First-principles data

r2SCAN+rVV10 gives carbon substituting for nitrogen (site 6 of 8) in AlB₅Ga₂N₈ (R3m, No. 160) (3.12% C-doped) (remark: doubtful) a total spin moment per cell of 0.355 μB and a maximum site-projected spin moment of 0.105 μB.
mBEEF predicts that a neutral cesium monovacancy in CdCl₆Cs₂Sr (Fm-3m, No. 225) (relative to the pure elements, supercell of 30 atoms) (remark: doubtful: it includes the strain energy of another functional's geometry) has an E_form of 6.19 eV.
r2SCAN meta-GGA predicts that niobium substituting for platinum (4-fold site) in Pt₂Si (P31m, No. 157) (1 in every 18 substituted) has an electronic density of states near the Fermi level (within about 0.4 eV) of 0.295 states/eV per atom.
HSE12 gives Ni₂ScSi (P6₃/mmc, No. 194) an electronic density of states near the Fermi level (within about 0.4 eV) of 0.335 states/eV per atom.
HSE06 hybrid DFT predicts that Ca₂N₃PSnZr (Pm, No. 6) (remark: doubtful) has a calculated band gap Eg of 0.26 eV.
r2SCAN+SOC gives Al₉MoTiW (Fmm2, No. 42) an electronic density of states near the Fermi level (within about 0.4 eV) of 0.328 states/eV per atom.
SevenNet-l3i5 (machine-learned potential) gives the (110) surface plane of L21 CuNi₂Sb (4.2 Å thin film) a surface energy per unit area of 0.82 J/m^2.
r2SCAN meta-GGA predicts that RhRu₂Sn₃U₃ (P-6, No. 174) (remark: doubtful) has a formation energy of -0.47 eV/atom.
DFT (PBEsol) predicts that Be substituting for Al in Ta2AlC MAX phase (P63/mmc) (1 in 8) has an electronic density of states near the Fermi level (within about 0.4 eV) of 0.311 states/eV per atom.
HSE06 hybrid DFT gives zinc substituting for magnesium in Hf₂Mg₂Ti (I4/mmm, No. 139) (1 in every 10 substituted) an electronic density of states near the Fermi level (within about 0.4 eV) of 0.575 states/eV per atom.
r2SCAN meta-GGA predicts that nickel substituting for rhodium in Al₄Ge₂RhY (R-3m, No. 166) (1 in every 4 substituted) has a unit-cell parameter a of 4.090 angstrom, a lattice parameter c of 31.42 angstrom, an average nearest-neighbor distance at the 8-coordinate dopant site of 2.451 angstrom and a relative change in mean atomic volume of -0.807 %.
rigid-ion Morse (force field) predicts that BaSrZrTiO6 (F-43m) has a volume per atom of 13.4 A^3/atom.
r2SCAN meta-GGA gives K3Na3Cd3SnPb2S12 (C2) a density of 3.660 g/cm^3, a mean distance to the closest neighbouring atom of 2.605 angstrom, a unit-cell parameter a of 22.29 angstrom, a cell parameter along the b axis of 8.761 angstrom, a lattice parameter c of 7.056 angstrom and a β angle of the conventional unit cell of 108.4 deg.
DFT (PBEsol) gives AlCuSSe (Cc, No. 9) a polycrystalline shear wave velocity of 2.749 km/s and a Debye characteristic temperature from elastic data of 340.1 K.
HISS+SOC predicts that a free-standing 2D crystal of Bi₂F₁₂Zn (P-1, No. 2) (1L nanosheet) has a calculated band gap Eg of 5.44 eV.
DFT-LDA gives a neutral magnesium self-interstitial in Cd₂Mg₂S₇Zn₃ (P1, No. 1) (relative to the pure elements, supercell of 28 atoms) (remark: doubtful: it includes the strain energy of another functional's geometry) an E_form of 1.19 eV.
DFT (PBEsol) gives HgP₂Sr₂ (Cmc2₁, No. 36) a Hill shear modulus of 29.07 GPa, a modulus of elasticity (Hill average) of 72.87 GPa and a ν_VRH of 0.253.
r2SCAN meta-GGA gives the (100) surface of YFePdSi2 (I-4m2) (5.9 Å film) a spin polarization near EF of -8.80 % and a maximum site-projected spin moment of 2.451 μB.
r2SCAN+SOC predicts that the (100) surface of Pt7SnSb2 (I4/mmm) (7.9 Å film) has an electronic density of states near the Fermi level (within about 0.2 eV) of 0.466 states/eV per atom.
r2SCAN meta-GGA gives Au₄Ge₂HgS₈Zn (Pm, No. 6) a volume per atom of 22.7 A^3/atom.
r2SCAN meta-GGA gives the (11-20) surface of BaPtZn (P63/mmc) (6.6 Å film) an electronic density of states near the Fermi level (within about 0.2 eV) of 0.415 states/eV per atom.
HSE06 hybrid DFT predicts that gallium substituting for silicon in O₇Si₂V₂ (C2/m, No. 12) (1 in every 6 substituted) has an energy of substitution of 3.96 eV.
r2SCAN meta-GGA predicts that the (010) surface of Ta5Ru (Cmmm) (20.5 Å film) has a surface energy per unit area of 2.83 J/m^2.
HSE06 hybrid DFT gives the (10-10) surface plane of Ag₃Sn (P6₃/mmc, No. 194) (10.3 Å thin film) (remark: doubtful: it includes the strain energy of another functional's geometry) a surface energy per unit area of 0.69 J/m^2.